{"compound": "α-aluminium oxide", "space_group": "R-3c", "system": "iron dopant on an aluminum site (FeAl), charge -1, spin 2, about C1 symmetry, nucleus: Al with 6 O at 1.82 to 1.99 Å, 3.16 Å from the atom with the most spin", "method": "r2SCAN on HSE06 geometries", "²⁷Al C_Q [MHz]": -3.17, "Voronoi atomic spin population ρ [electrons]": 0.003}
{"compound": "SiO2 (silicon dioxide)", "space_group": "P3121", "system": "α-quartz type, equibiaxial tensile strain in the (0001) plane, relaxed along the plane normal", "method": "r²SCAN", "remark": "not checked against measurements; in r2SCAN an instability sets in before the peak", "theoretical strength as a fraction of the biaxial elastic modulus": 0.609}
{"compound": "bare Ir(111) surface", "system": "C atom (bonded to 3 H and Si; one of 3 alike) of intact adsorbed SiMe3(NMe2), adsorption density 0.98 nm⁻²", "method": "PBEsol ΔSCF on r2SCAN+rVV10 geometries", "remark": "its lab check passed, but had no case like this", "C 1s XPS peak position on a Fermi-referenced binding-energy scale calibrated with one measured line [eV]": 283.73}
{"compound": "InGaZnO4 (IGZO)", "space_group": "P2/m", "system": "rhodium dopant on a gallium site (RhGa), cation-ordered structure, total magnetic moment 1 μB for q = +1 and 2 μB for q = 0", "method": "HSE", "donor level (+/0) above E_v [eV]": 1.48, "donor level (+/0) below E_c [eV]": 1.54}
{"compound": "isolated Pd⁰–Tl⁰ atom pair", "system": "spin treatment: unrestricted, state: lowest found", "method": "scalar-relativistic ωB97M-V", "remark": "unlike r2SCAN's", "difference between the numbers of majority- and minority-spin electrons at 0.5 Å": 3}
{"compound": "bare Cu(111)", "system": "reaction C2H5S* → C2H4 + SH* at a full inhibitor layer of ethanethiol (bound by EtSH → C2H5S* + ½ H2; 6.1 per nm²), 1.48 nm² cell", "method": "RPBE//r2SCAN+rVV10", "remark": "r2SCAN+rVV10 missed its lab check on layers' densities and losses", "kinetic barrier [eV]": 1.72, "reaction energy excluding product desorption [eV]": 0.65, "reaction energy with products at infinite separation [eV]": 0.54, "desorption energy of the gaseous by-product [eV]": -0.11}
{"compound": "Si-Si bond oxidation by H2O2 in water (silicon cluster model SiH(SiH3)(OH)-SiH3)", "system": "3 extra explicit H2O, [etchant] = 1 M, multistep oxidation, not the lowest path found", "method": "ωB97M-V/SMD//B3LYP-D4", "remark": "this method missed its lab check", "Gibbs free energy barrier at 25 °C (largest rise from the reactants or any preceding minimum) [kJ/mol]": 112.0}
{"compound": "aqueous-phase C6H6O3", "system": "singlet, protonated at phenolic O; ligand, in any protonation state: maltolate", "method": "ωB97M-V/SMD//B3LYP-D4 with no outer waters", "q_IAO(most negative donor atom) [e]": -0.65, "maximum hydrogen IAO charge [e]": 0.414}
{"compound": "gas-phase dissociative electron attachment e⁻ + AlPhCl2 → AlPhCl⁻ + Cl", "method": "r2SCAN-D4//ωB97X-D3(BJ)", "remark": "not checked against measurements", "thermodynamic threshold energy at 0 K [eV]": 3.49}
{"compound": "gaseous RuO2(OH)2⁻", "system": "doublet, anion of: dihydroxodioxoruthenium", "method": "ωB97X-D3(BJ)", "Ru Hirshfeld charge [e]": 0.61, "Hirshfeld charge per terminal O on the central Ru atom [e]": -0.49, "min. Hirshfeld charge, single OH ligand [e]": -0.33, "highest net Hirshfeld charge of any hydroxido ligand [e]": -0.31, "Ru Hirshfeld spin population": 0.53, "Hirshfeld spin density on each terminal O of the central Ru atom": 0.23}
{"compound": "bare C54-phase TiSi2(001)", "system": "surface Ti atom (bonded to 8 Si, and to Cl and Hf of the adsorbate; level with the adsorbate-free surface's top heavy atom; one of 2 alike) beside intact adsorbed HfCl4, adsorption density 0.64 nm⁻²", "method": "RPBE ΔSCF on r2SCAN+rVV10 geometries", "remark": "its lab check passed, but had no case like this; the thin slab distorts; the surface is metastable, as it has a lower form; partly dissociated, with a bond stretched by over 18%; its calibration, in a metal, may not carry over", "Ti 2p3/2 XPS peak position on a Fermi-referenced binding-energy scale calibrated with one measured line [eV]": 453.94}
{"compound": "an isolated pair of neutral Si atoms", "system": "lowest electronic state found, head-on collision, by centre-of-mass energy", "method": "scalar-relativistic MP2", "remark": "not checked against measurements", "distance of closest approach at 1 eV [Å]": 1.617, "distance of closest approach at 3 eV [Å]": 1.539, "distance of closest approach at 10 eV [Å]": 1.373, "distance of closest approach at 30 eV [Å]": 1.135, "distance of closest approach at 100 eV [Å]": 0.833, "distance of closest approach at 300 eV [Å]": 0.606}
{"compound": "InNbS2", "space_group": "P-6m2", "method": "r²SCAN", "cell parameter a [Å]": 3.325, "lattice parameter c [Å]": 8.714}
{"compound": "an adlayer of CH3 on Hf/N-terminated HfN(100)", "system": "1.03 nm² cell", "method": "r2SCAN+rVV10//rev-vdW-DF2", "remark": "not checked against measurements; the surface itself rearranges; a forced packing, past saturation; the program warned about an electronic state", "integral adsorption energy per adsorbate at 12.7 nm⁻² (negative if bound) [eV]": -1.39}
{"compound": "(NH2 + H)/AlN(10-10) at a coverage of one NH2 on each surface Al and one H on each surface N", "system": "reaction N-H* + BCl3 → N-BCl2* + HCl (first ligand exchange), simulation box cross-sectional area: 0.93 nm2", "method": "r2SCAN+rVV10", "B–N interatomic distance for the new bond in the product structure [Å]": 1.38}
{"compound": "HF2⁻-induced Si–O bond breaking in the oxidized-SiGe model compound SiF3-OGe(OH)3 in water", "system": "3 extra explicit H2O, [etchant] = 1 M, associative alternative to the lowest pathway found", "method": "r2SCAN-D4/SMD//B3LYP-D4", "remark": "this method missed its lab check; rough, as a constrained structure stands in for a saddle", "Gibbs free energy barrier at 25 °C (largest rise from the reactants or any preceding minimum) [kJ/mol]": 23.5}